[PBEsol] orthorhombic BaPbSn2O6 in Pmm2, no. 25, biaxially strained by -4.5% in the (010) plane, cell otherwise fixed (remark: doubtful): direction-averaged hole mass m_h (harmonic mean) = 1.405 m₀